{"formula": "SrNb5O8", "sg": "P4/m", "case": "neutral B interstitial, 28-atom cell, from the pure elements", "xc": "LDA", "remark": "doubtful: it includes the strain energy of another functional's geometry", "E_form [eV]": -0.16}
{"formula": "(10-10)-oriented wurtzite MnSe surface", "case": "14.3 Å thick", "xc": "r²SCAN", "remark": "not the ground state", "largest single-site spin moment (m_max) [Bohr magnetons]": 4.495}
{"formula": "In3Al5P8", "sg": "R3m", "case": "neutral Al interstitial, 48-atom cell", "xc": "PBEsol", "calculated maximum bandgap in the neighbourhood of the Fermi energy [eV]": 0.359, "calculated energy of the lowest unoccupied state relative to the highest occupied state [eV]": 0.000}
{"formula": "hexagonal SnGe2C", "sg": "P-6m2", "case": "neutral germanium antisite on the tin site, relative to the pure elements, supercell of 32 atoms", "xc": "LDA", "remark": "doubtful: it includes the strain energy of another functional's geometry", "E_form [eV]": 0.59}
{"formula": "tetragonal Co2ZrSi2", "sg": "I4/mmm", "case": "manganese replacing silicon, site fraction 1/10", "xc": "r²SCAN", "D(E) averaged from about 0.4 eV below to about 0.4 eV above EF [states/eV per atom]": 0.534, "spin polarization around the Fermi energy [%]": 5.85, "total magnetic moment per cell [Bohr magnetons]": 3.836, "largest single-site spin moment (m_max) [Bohr magnetons]": 3.058}
{"formula": "rhombohedral RuTlF6", "sg": "R-3m", "xc": "SevenNet-0 (machine-learned potential)", "remark": "without LO-TO splitting", "top zone-centre optical mode [cm-1]": 578}
{"formula": "orthorhombic Zr2Ti3N5", "sg": "Immm", "case": "neutral interstitial boron atom, 50 atoms/cell", "xc": "PBEsol", "D(E) averaged from about 0.4 eV below to about 0.4 eV above EF [states/eV per atom]": 0.382}
{"formula": "tialite (Al2TiO5)", "case": "zinc replacing aluminum, site fraction 1/12", "xc": "HISS", "calculated maximum bandgap in the neighbourhood of the Fermi energy [eV]": 3.948, "calculated energy of the lowest unoccupied state relative to the highest occupied state [eV]": 1.460, "total magnetic moment per cell [Bohr magnetons]": 1, "largest single-site spin moment (m_max) [Bohr magnetons]": 0.416}
{"formula": "cubic antiperovskite Ca3GeO", "sg": "Pm-3m", "case": "copper replacing calcium, site fraction 1/21", "xc": "r2SCAN+rVV10", "remark": "doubtful: it includes the strain energy of another functional's geometry", "substitution energy E_sub [eV]": 3.11}
{"formula": "trigonal Y3NiGa3Sn2", "sg": "P31m", "case": "neutral yttrium antisite on the gallium site, relative to the pure elements, supercell of 27 atoms", "xc": "HSE06", "remark": "doubtful: it includes the strain energy of another functional's geometry", "E_form [eV]": 0.49}
{"formula": "triclinic Ag2VAsO6", "sg": "P-1", "case": "niobium replacing vanadium, site fraction 1/4", "xc": "r²SCAN", "unit cell dimension a [Å]": 6.379, "length of lattice vector b [Å]": 6.495, "lattice parameter c [Å]": 7.192, "mean dopant–neighbour distance over the 4 closest atoms [Å]": 1.921, "atomic volume change ΔΩ/Ω0 [%]": 2.423}
{"formula": "tetragonal BaWO4", "case": "bismuth replacing tungsten, site fraction 1/4", "xc": "mBEEF", "total magnetic moment per cell [Bohr magnetons]": 1, "largest single-site spin moment (m_max) [Bohr magnetons]": 0.306}
{"formula": "A15 Ti3Pt", "case": "zinc replacing platinum, site fraction 1/8", "xc": "LDA", "D(E) averaged from about 0.4 eV below to about 0.4 eV above EF [states/eV per atom]": 1.248}
{"formula": "(110)-oriented monoclinic RbAg3Se2 surface", "sg": "C2/m", "case": "8.3 Å thick", "xc": "SCAN+rVV10", "remark": "doubtful: it includes the strain energy of another functional's geometry", "specific surface energy [J m-2]": 0.40}
{"formula": "monoclinic SrCa2Zn9", "sg": "C2/m", "case": "magnesium replacing zinc (site 3 of 3), site fraction 1/27", "xc": "r²SCAN", "substitution energy E_sub [eV]": 0.32}
{"formula": "La2Fe2O3S2", "sg": "I4/mmm", "case": "(100) surface, 5.9 Å film", "xc": "PBEsol", "calculated band gap [eV]": 0.00}
{"formula": "tetragonal MnCoZn2", "sg": "P4mm", "case": "neutral zinc antisite on the manganese site, 32 atoms/cell", "xc": "r²SCAN", "average outward displacement of the defect's nearest neighbors [Å]": 0.009, "displacement d_max of the most displaced host atom [Å]": 0.040}
{"formula": "(010)-oriented monoclinic MgHgZnTe3 surface", "sg": "Cm", "case": "8.9 Å thick", "xc": "PBEsol", "specific surface energy [J m-2]": 0.27}
{"formula": "(001)-oriented orthorhombic AuAsTe surface", "sg": "Pnma", "case": "8.6 Å thick", "xc": "HSE06", "remark": "doubtful: this k-mesh is coarse for a metal", "work function Φ [eV]": 5.16}
{"formula": "trigonal LaGeI", "sg": "P-3m1", "case": "neutral native germanium interstitial, 24 atoms/cell", "xc": "HSE06+D3(BJ)", "D(E) averaged from about 0.4 eV below to about 0.4 eV above EF [states/eV per atom]": 0.196}
{"formula": "triclinic Al5B20CN24", "sg": "P1", "xc": "r²SCAN", "unit cell dimension a [Å]": 6.533, "length of lattice vector b [Å]": 8.009, "lattice parameter c [Å]": 8.024}
{"formula": "TiCo2Sn", "sg": "P4/mmm", "case": "(110) surface, 8.7 Å film", "xc": "r²SCAN", "D(E) averaged from about 0.2 eV below to about 0.2 eV above EF [states/eV per atom]": 0.538, "spin polarization around the Fermi energy [%]": -5.25}
{"formula": "orthorhombic La2CdZnSbPO2", "sg": "I212121", "xc": "PBEsol", "formation energy from the elements [eV per atom]": -1.80}
{"formula": "trigonal W2Se3Te", "sg": "P3m1", "case": "neutral selenium antisite on the tellurium site (site 1 of 2), 36 atoms/cell", "xc": "GW (G₀W₀@r2SCAN)", "calculated maximum bandgap in the neighbourhood of the Fermi energy [eV]": 1.057, "calculated energy of the lowest unoccupied state relative to the highest occupied state [eV]": 1.057}